Computed values

r2SCAN meta-GGA gives N on O's site next to Zn on Al's site in α-Al2O3 (R-3c) (in its lowest form at each charge) (remark: the pair may not be bound; not checked against measurements) a lowest principal value of the elastic dipole (positive if it expands the crystal) (charge -2, Fermi level at the valence band top) of 3.5 eV, a middle principal value of the elastic dipole (positive if it expands the crystal) (charge -2, Fermi level at the valence band top) of 22.0 eV and a highest principal value of the elastic dipole (positive if it expands the crystal) (charge -2, Fermi level at the valence band top) of 23.5 eV. DD-r2SCAN predicts that Ba on Hf's site next to interstitial F in monoclinic HfO2 (P21/c) (in its lowest form at each charge) (remark: not checked against measurements) has a lowest principal value of the elastic dipole (positive if it expands the crystal) (charge -3, Fermi level at the valence band top) of 28.4 eV, a middle principal value of the elastic dipole (positive if it expands the crystal) (charge -3, Fermi level at the valence band top) of 31.5 eV and a highest principal value of the elastic dipole (positive if it expands the crystal) (charge -3, Fermi level at the valence band top) of 42.9 eV.